Cu2PtO4 [C2/m] by r²SCAN+U -> volume 11.3 Å³ per atom